Simulation summary

crystal	symmetry	system	functional	remark	result
Cd$_2$MgO$_3$	No. 9	-	r²SCAN	-	mean bond length at the Cd site for 4-fold coordination 2.198 Å
Al$_5$ScY$_4$	No. 123	-	PBEsol	without LO-TO splitting	highest optical phonon frequency at Γ 268 cm⁻¹
AsMn$_3$Ni	No. 115	in the Mn$_3$PtAs lattice	PBEsol	-	total magnetic moment per atom 0.00 μ_B/atom
S$_2$Se$_4$SiSn$_2$	No. 156	-	rVV10	-	C$_{33}$ 33.93 GPa; C$_{44}$ 9.44 GPa; ν$_{VRH}$ 0.287
K4Na2PAs	P-6m2	-	PBEsol	-	volume 30.7 Å³/atom
AgAlCdS$_3$	No. 8	-	r²SCAN+SOC	-	volume 22.6 Å³/atom
AlScZr$_2$	No. 123	-	HSE06	-	C$_{33}$ 133.2 GPa; C$_{44}$ 62.39 GPa; ν$_{VRH}$ 0.287; v$_L$ (polycrystal) 5.441 km/s; speed of sound (shear waves, polycrystal) 2.976 km/s; θ$_D$ from elastic constants 358.1 K
Fe$_2$GeZn$_2$	No. 164	-	PBEsol	-	computed VBM–CBM gap 0.00 eV